{"formula": "monoclinic Ir3PtCu4", "sg": "C2/m, monoclinic", "case": "Mn_Cu center (next to 6 Cu and 6 Ir), 1/16 substitution", "xc": "vdW-DF2", "DOS near EF (about ±0.4 eV) [states/eV per atom]": 1.040, "spin polarization ratio near the Fermi energy [%]": 3.73, "largest single-site spin moment (m_max) [μ_B]": 3.188}
{"formula": "WC-type MoN", "xc": "HSE06", "DOS near EF (about ±0.4 eV) [states/eV per atom]": 0.453}